Simulation summary

- MgZnGeO4 (Cm): DFT (PBEsol) median of the energy distribution of optical transitions 9.001 eV
- GeSiO3 (Pm-3m), on the lattice of GeTiO3: HSE06+BSE median of the energy distribution of optical transitions 5.335 eV
- stannite-type Cu2ZnGeS4: SOGGA median of the energy distribution of optical transitions 4.278 eV
- Kr (Fm-3m): DFT (LDA) median of the energy distribution of optical transitions 12.05 eV
- POCl3 (Pmn21, no. 31), at 4.5 GPa: OFR2 median of the energy distribution of optical transitions 10.10 eV
- BiNbO4 (Cmcm), on the lattice of BiVO4: DFT (r2SCAN) median of the energy distribution of optical transitions 7.430 eV
- BeCaO2 (I-42d), +1.5% biaxial strain in the (001) plane: DFT (LDA) median of the energy distribution of optical transitions 9.281 eV, elastic strain energy 3.877 meV per atom, average in-plane stress (tensile positive) 4.323 GPa
- SiS2 (P-3m1, no. 164), cell parameters taken from SiSe2: mBEEF median of the energy distribution of optical transitions 6.720 eV
- Na3ScF6 (Fm-3m): HSE06+BSE median of the energy distribution of optical transitions 9.422 eV
- Pb2YSbO6 (Fm-3m, no. 225): G0W0+BSE median of the energy distribution of optical transitions 4.951 eV
- AgHgS (Ima2, no. 46): rev-vdW-DF2 median of the energy distribution of optical transitions 3.271 eV, hole eff. mass (directional harmonic avg.) 1.062 m_e
- HfTiFe3Sb2 (R3m), on the lattice of HfTiFe3As2: DFT (r2SCAN) median of the energy distribution of optical transitions 2.916 eV